DFT results

Compound & System & Method & Remark & Formation energy with Fermi level at valence band top (charge +1) [eV] & Formation energy with Fermi level at valence band top (charge 0) [eV] \\
\hline
zinc-blende SiC & interstitial Ag (Ag$_{i}$), at the chemical potential limit most favorable to the defect & r²SCAN with HSE06 band edges & further charges may be stable & 8.44 & 10.63 \\